Computed values

formula	system	method	remark	result
2H-phase WS₂ (P63/mmc) with 2.08% Ge-for-S substitution (dopant concentration 7.7×10²⁰ cm⁻³)	bulk vdW solid, neutral dopant array, undoped-host lattice parameters from r2SCAN+rVV10, site point group 3m, SOC off	r2SCAN on r2SCAN+rVV10 geometries	not checked against measurements; another form is close in energy, and other methods may prefer it; its carriers are neither clearly free nor bound	calculated change in the band gap on doping (between the host-like band edges) -0.053 eV
P63mc AlN containing 3.0×10²¹ cm⁻³ of C_Al substitutional defects (6.25% of Al sites)	supercell with periodic neutral dopants, lattice constants from r2SCAN for the undoped host, m site, no spin-orbit	r2SCAN	not checked against measurements; other states lie between the host-like edges	calculated change in the band gap on doping (between the host-like band edges) -0.218 eV
2H-phase MoTe₂ (P63/mmc) with 1.56% Br-for-Te substitution (dopant concentration 4.1×10²⁰ cm⁻³)	bulk vdW solid, neutral dopant array, undoped-host lattice parameters from r2SCAN+rVV10, site point group 3m, SOC off	r2SCAN on r2SCAN+rVV10 geometries	the same calculation in HSE06 missed its lab check; another form is close in energy, and other methods may prefer it	calculated change in the band gap on doping (between the host-like band edges) -0.019 eV
P63mc AlN containing 1.3×10²¹ cm⁻³ of Se_N substitutional defects (2.78% of N sites)	supercell with periodic neutral dopants, lattice constants from r2SCAN for the undoped host, m site, no spin-orbit	HSE06 on r2SCAN geometries	not checked against measurements; other states lie between the host-like edges	calculated change in the band gap on doping (between the host-like band edges) -0.055 eV; calculated gap between the doped cell's filled and empty bands (at the sampled k-points) 1.335 eV
InSb:Se (F-43m, N_Se = 4.5×10²⁰ cm⁻³, 3.12% of Sb sites)	non-SOC calculation, ordered array of charge-neutral dopants, undoped r2SCAN+rVV10 cell parameters	TASK on r2SCAN geometries	the same calculation in HSE06 missed its lab check	calculated change in the band gap on doping (between the host-like band edges) -0.101 eV
ZnSe (F-43m) with Cu on 6.25% of the Zn sites (1.4×10²¹ cm⁻³)	periodic array of neutral dopants, at the undoped r2SCAN lattice, no spin-orbit coupling	HSE06 on r2SCAN geometries	this method missed its lab check	calculated change in the band gap on doping (between the host-like band edges) -0.176 eV
InAs (F-43m) with Al on 3.12% of the In sites (5.6×10²⁰ cm⁻³)	periodic array of neutral dopants, at the undoped r2SCAN+rVV10 lattice, no spin-orbit coupling	TASK on r2SCAN geometries	the same calculation in HSE06 missed its lab check	calculated change in the band gap on doping (between the host-like band edges) 0.043 eV
Pmc21 MgZnO₂ doped with 1.3×10^21 cm^-3 Nb on Mg sites (6.25% substitution)	ordered alloy, periodically repeated neutral dopants, lattice constants fixed at the undoped r2SCAN values, no SOC	TASK on r2SCAN geometries	the same calculation in HSE06 missed its lab check	calculated change in the band gap on doping (between the host-like band edges) -0.097 eV
SiC (polytype 3C, space group F-43m, dopant V, Si-site dopant occupancy 3.12%, concentration 1.5×10²¹ cm⁻³)	neutral dopants in a periodic supercell, lattice constants fixed at the undoped r2SCAN values, -42m site symmetry, without SOC	TASK on r2SCAN geometries	not checked against measurements; another form is close in energy, and other methods may prefer it; other states lie between the host-like edges	calculated change in the band gap on doping (between the host-like band edges) 0.105 eV
InP (F-43m) with As on 6.25% of the P sites (1.2×10²¹ cm⁻³)	periodic array of neutral dopants, at the undoped r2SCAN+rVV10 lattice, no spin-orbit coupling	r2SCAN	the same calculation in HSE06 missed its lab check	calculated change in the band gap on doping (between the host-like band edges) -0.029 eV
AlAs:Mg (F-43m, N_Mg = 6.8×10²⁰ cm⁻³, 3.12% of Al sites)	neutral dopants on a regular lattice, r2SCAN cell of the dopant-free crystal, SOC off	HSE06 on r2SCAN geometries	this method missed its lab check	calculated change in the band gap on doping (between the host-like band edges) -0.046 eV
InGaZnO4 (R3m) with Y on 6.25% of the In sites (7.7×10²⁰ cm⁻³)	crystal with Ga and Zn in separate layers, periodic array of neutral dopants, at the undoped r2SCAN lattice, no spin-orbit coupling	r2SCAN	the same calculation in HSE06 missed its lab check	calculated change in the band gap on doping (between the host-like band edges) 0.080 eV